DFT results

HSE06 predicts that the (110) surface of IrCo2Ni2Al5 [P4mm] (4.1 Å film) has a calculated Eg of 0.0 eV.
r2SCAN gives the (110) surface of Au3Ge2 [P-1] (8.9 Å film) a calculated Eg of 0.0 eV.
vdW-DF3-opt2 gives CdZn2S2Se [P6_3mc] a calculated Eg of 1.1 eV.
PBEsol gives the (110) surface of SrH4N2 [I4_1/amd] (7.7 Å film) a calculated Eg of 2.5 eV.